{"compound": "Cu2AgIr", "space_group": "P2/m, no. 10", "method": "GGA-PBEsol", "lowest zone-center optical phonon frequency (negative if imaginary) [cm^-1]": 68.40, "λep": 0.495, "electronic mean free path ℓ at room temperature [nm]": 8.403}
{"compound": "CdRhF6", "space_group": "R-3", "method": "mBEEF", "net magnetic moment μ [Bohr magnetons per atom]": 0.12}